First-principles data

PET-OMAD-S (machine-learned potential) run on Al3AsSb2 (P3m1, No. 156), under 2 GPa pressure finished: Tr(κ_L)/3 at room temperature = 25.15 W/(m·K), phonon thermal conductivity perpendicular to the c-axis at room temperature = 26.98 W/(m·K), c-axis κ_lat at room temperature = 21.49 W/(m·K), average lattice thermal conductivity of the isotopically pure crystal at room temperature = 25.48 W/(m·K)